DFT results

| Crystal | Space group | System | Functional | Remark | Result |
|---|---|---|---|---|---|
| RuO2 (ruthenium dioxide) | P4_2/mnm, tetragonal | chlorine trapped by the oxygen vacancy | PBEsol on rescaled r2SCAN geometries | not checked against measurements; run without spin, though r2SCAN would give the crystal moments | common logarithm of the vacancy content per matrix atom that puts half of the Cl in Cl–vacancy complexes at 100 °C -83.1; common logarithm of the vacancy content per matrix atom that puts half of the Cl in Cl–vacancy complexes at 400 °C -46.0; common logarithm of the vacancy content per matrix atom that puts half of the Cl in Cl–vacancy complexes at 800 °C -28.8 |
| amorphous Ga-Zn oxide (Ga:Zn = 5:1) | - | O atom (bonded to 2 Ga and 1 Zn; 3.48 Å from the defect) at interstitial H (charge -1; as H on metal; nearest metals Ga at 1.6 Å, Ga at 1.6 Å, Ga at 2.9 Å, Ga at 3.0 Å and Ga at 3.3 Å) | r2SCAN | such values missed their lab check; a learned potential made the glass; usually not the lowest form at this charge | C_Q(¹⁷O) 6.15 MHz; quadrupolar asymmetry 0.47 |
| amorphous-phase Al2O3 with a clean, unfunctionalized surface | - | etch step NF3(g) → 2 F (each on 1 Al) + NF (on 2 Al and 2 O), with the surface's Al-O formed, and Al-O parted (NF3 breaking its N-F bond), in-plane cell area of 1.11 nm² | transition-state theory on r2SCAN+rVV10 | not checked against measurements; one patch of a glass that a learned potential made | log10 of the forward rate per vacant site (s⁻¹) from the gas at a reactant partial pressure of 1 Torr and 250 °C 4.5; log10 of the forward rate per vacant site (s⁻¹) from the gas at a reactant partial pressure of 1 Torr and 600 °C 3.5; log10 of the forward rate constant (s⁻¹) at 25 °C, starting from the adsorbed reactant 10.4; log10 of the forward rate constant (s⁻¹) at 250 °C, starting from the adsorbed reactant 11.3; log10 of the forward rate constant (s⁻¹) at 600 °C, starting from the adsorbed reactant 11.8 |
| gas-phase addition WOF4 + SiCl(CH3)3 → W(Si(CH3)3(O))ClF4 | - | - | ωB97X-D3(BJ) | - | 298 K reaction entropy at 1 bar -154.9 J/(mol K); zero-point energy correction to the reaction enthalpy 3.8 kJ/mol |